{"compound": "Al2PSb", "space_group": "P3m1", "system": "+1% biaxial strain in the (0001) plane", "method": "DFT (r2SCAN)", "strain normal to the (0001) plane [%]": -0.419}
{"compound": "Y2ZnAlC", "space_group": "P4/mmm", "method": "DFT (r2SCAN)", "energy of formation [eV per atom]": -0.43}